Calculated properties

[DFT (r2SCAN)] Zr3Cu2Zn in P4/mmm: permittivity at 633 nm (ε1) = -1.7, permittivity at 633 nm (ε2) = 20
[DFT (r2SCAN)] Co2CrGa in P4/mmm: permittivity at 633 nm (ε1) = 14, permittivity at 633 nm (ε2) = 25
[DFT (r2SCAN)] La2Pd2Zn15 in R-3m: permittivity at 633 nm (ε1) = -8.7, permittivity at 633 nm (ε2) = 21
[DFT (r2SCAN)] Y8Ge3PSe4 in R-3m: permittivity at 633 nm (ε1) = 6.3, permittivity at 633 nm (ε2) = 10